{"compound": "m-HfO2", "system": "Sn_Hf-V_Hf complex", "method": "HSE06", "remark": "the host may rearrange around Sn_Hf–v_Hf(0); Sn_Hf–v_Hf can rearrange into a lower defect", "net spin moment (charge 0) [μB]": 2}